First-principles data

With r2SCAN, we obtain for interstitial Co in baddeleyite-type hafnium(IV) oxide (total magnetic moment 1 μB for q = 0 and 0 μB for q = -1) (remark: such values missed their lab check) a relaxation energy in charge state 0, from the equilibrium geometry of charge state -1 of 0.88 eV, a Huang-Rhys parameter for charge state 0, from the relaxed geometry of charge state -1 of 26, an effective phonon frequency ħΩ for charge state 0 in the 0/-1 configuration coordinate diagram of 26 meV, a relaxation energy in charge state -1, from the equilibrium geometry of charge state 0 of 0.86 eV, a Huang-Rhys parameter for charge state -1, from the relaxed geometry of charge state 0 of 25 and an effective phonon frequency ħΩ for charge state -1 in the 0/-1 configuration coordinate diagram of 26 meV.
With HSE06, we obtain for Ga on the N site in wurtzite gallium mononitride [P63mc] (total magnetic moment 2 μB for q = 0 and 1 μB for q = -1) (remark: such values missed their lab check) a relaxation energy in charge state 0, from the equilibrium geometry of charge state -1 of 0.54 eV, a Huang-Rhys parameter for charge state 0, from the relaxed geometry of charge state -1 of 14, an effective phonon frequency ħΩ for charge state 0 in the 0/-1 configuration coordinate diagram of 31 meV, a relaxation energy in charge state -1, from the equilibrium geometry of charge state 0 of 0.53 eV, a Huang-Rhys parameter for charge state -1, from the relaxed geometry of charge state 0 of 14 and an effective phonon frequency ħΩ for charge state -1 in the 0/-1 configuration coordinate diagram of 32 meV.